First-principles data

We ran HSE06 on Ta4Os2NiPdSn4 (I-4, tetragonal) (+3% equibiaxial strain in (001), other strain components zero) and found that its computed band gap is 0.77 eV.
We ran LDA on C16H11IO (P1, triclinic) (at 1 GPa) and found that its CBM effective mass is 2.49 m0.
When C3I3N3 (R-3c, rhombohedral) (at 3 GPa) is calculated with SOGGA (remark: doubtful), the harmonic mean of the directional hole effective masses is 1.252 m0.
We ran r2SCAN on Pb2CdBeSe4 (P3m1, trigonal) and found that its harmonic mean of the directional hole effective masses is 0.796 m0.
We ran HSE06 on Mg2Cd8S6TeSe3 (Pm) (at 4 GPa) and found that its computed minimum direct band gap is 1.872 eV.
When C4H6N4O3S2 (P-1, triclinic) (-1% (100) biaxial strain) is calculated with mBEEF, the computed band gap is 3.67 eV.
When Hf2PtNiSi2 (R3m, rhombohedral) is calculated with PET-OMat-S (machine-learned potential), the lowest zone-center optical phonon frequency (negative if imaginary) is 90.11 cm^-1.
When Fe3B (I-42m) (+1.5% biaxial strain in the (001) plane) is calculated with HISS, the net spin moment is 2.01 μB/atom.
When RaSr2PdO5 (Immm, orthorhombic) (uniaxial [010] strain of -1.6%) is calculated with r2SCAN, the a-axis length is 3.998 Å, the b is 5.936 Å, the lattice parameter c is 11.77 Å, the theoretical density is 6.986 g/cm^3, the nearest-neighbor distance averaged over all atoms is 2.234 Å and the shortest Ra–neighbor distance in the first coordination shell is 2.968 Å.
When V4CoSe8 (C2/m, monoclinic) is calculated with r2SCAN, the V-site bond length averaged over the 6 nearest neighbours is 2.531 Å.
When Ge2S3H2 (R-3, rhombohedral) is calculated with GW (G0W0@r2SCAN), the computed band gap is 4.57 eV.
When C34H16 (P21/c, monoclinic) (-2.25% equibiaxial strain in (001), other strain components zero) is calculated with SCAN+rVV10, the CBM effective mass is 1.21 m0.
We ran PBEsol on Zr6GeBi2 (P-62c, hexagonal) and found that its ΔHf is -0.45 eV atom⁻¹.
When Ta7Mo (P4/mmm, tetragonal) (+2% equibiaxial strain in (001), other strain components zero) is calculated with SevenNet-0 (machine-learned potential), the strain-induced change in total energy is 17.95 meV/atom and the mean in-plane stress (negative in compression) is 7.629 GPa.
When Cu2TeI6 (R-3) is calculated with rVV10, the ΔHf is -0.46 eV atom⁻¹.
When YScRh2Te2 (P-4m2, tetragonal) is calculated with evGW@r2SCAN, the computed band gap is 0.59 eV.
We ran PBEsol on ZrGeO4 (I-4m2, tetragonal) and found that its static relative permittivity is 13.4.
When VRuFeIn (F-43m, cubic) is calculated with HSE06, the lowest zone-center optical phonon frequency (negative if imaginary) is 180.4 cm^-1.
We ran PBEsol on CdMg3Se2Te2 (R3m, rhombohedral) (at 2 GPa) and found that its computed band gap is 1.25 eV.
We ran HSE06+D3(BJ) on GaBiSe2Te (P3m1, trigonal) (+1.6% equibiaxial strain in (0001), other strain components zero) (remark: doubtful) and found that its computed minimum direct band gap is 0.632 eV.
When SO2 (Aea2, orthorhombic) (at 2 GPa) is calculated with PBEsol+D3, the harmonic mean of the directional hole effective masses is 1.450 m0.
When Ti2NiZn5 (I4/mmm, tetragonal) is calculated with HSE06, the DOS near EF (about ±0.2 eV) is 0.479 states/eV per atom.
We ran AM05 on Nb2GaAl3 (R-3m, rhombohedral) and found that its volume is 15.4 Å³/atom.
When CaCdOS (P63mc) is calculated with r2SCAN, the CBM effective mass is 0.29 m0.